DFT results

* bare Mo(110) versus amorphous Si3N4 with 4.3 NH2 and 4.3 NH per nm², initial uptake of bis(tert-butylimido)bis(dimethylamido)molybdenum after the inhibitor pyridine (100 Pa; a full layer wherever it stays), precursor at 10 Pa: transition-state theory on r²SCAN+rVV10 (no better than guessing on published processes) (remark: this method missed its lab check on sticking probabilities; first steps on ideal surfaces, not a film's selectivity; one patch of a glass that a learned potential made; the slab has a lower form; this approach missed its lab check on selectivity; uptake on Mo(110) may be too low) log10 uptake rate on Mo(110) minus log10 uptake rate on Si3N4 at 150 °C -51.1, log10 uptake rate on Mo(110) minus log10 uptake rate on Si3N4 at 250 °C -41.8, log10 uptake rate on Mo(110) minus log10 uptake rate on Si3N4 at 350 °C -35.4